{"formula": "BaHfGe2Cl", "sg": "Cc", "case": "ε_[100] = -2.4%, uniaxial", "xc": "r2SCAN", "longest distance from Cl to its first shell of neighbours [Å]": 2.621, "mean transverse strain [%]": 0.546}
{"formula": "lanthanum gallium aluminum chloride La3Ga2Al2Cl", "sg": "Cm", "case": "ε_[010] = +1.6%, uniaxial", "xc": "PBEsol", "longest distance from Cl to its first shell of neighbours [Å]": 3.122, "mean transverse strain [%]": -0.362}
{"formula": "Ag5PS4Cl2", "sg": "Amm2", "case": "-0.8% biaxial strain in the (010) plane", "xc": "PBE", "longest distance from Cl to its first shell of neighbours [Å]": 2.661, "strain normal to the (010) plane [%]": 0.723}
{"formula": "cadmium nickel chloride CdNiCl4", "sg": "C2/m", "case": "ε_[010] = +1.2%, uniaxial", "xc": "rVV10", "longest distance from Cl to its first shell of neighbours [Å]": 2.656, "mean transverse strain [%]": -0.349}
{"formula": "Cs5Cl3Br2", "sg": "Cmmm", "case": "+1% uniaxial strain along [010]", "xc": "PBEsol", "longest distance from Cl to its first shell of neighbours [Å]": 3.618, "mean transverse strain [%]": -0.259}
{"formula": "beta-ReCl4", "case": "ε_[001] = +1%, uniaxial", "xc": "PBE+D3(BJ)", "longest distance from Cl to its first shell of neighbours [Å]": 2.463, "mean transverse strain [%]": -0.184}
{"formula": "Na3ScCl6", "sg": "P21/c", "case": "-2.4% biaxial strain in the (001) plane", "xc": "PBE", "longest distance from Cl to its first shell of neighbours [Å]": 3.031, "strain normal to the (001) plane [%]": 2.426}
{"formula": "Na3Li3Cl4I2", "sg": "P2/m", "case": "(100) in-plane biaxial strain of +1.5%", "xc": "PBEsol", "longest distance from Cl to its first shell of neighbours [Å]": 2.860, "strain normal to the (100) plane [%]": -1.001}
{"formula": "CdBiO2Cl", "sg": "P21/m", "case": "-1% uniaxial strain along [001]", "xc": "PBE+D3(BJ)", "longest distance from Cl to its first shell of neighbours [Å]": 2.534, "mean transverse strain [%]": 0.402}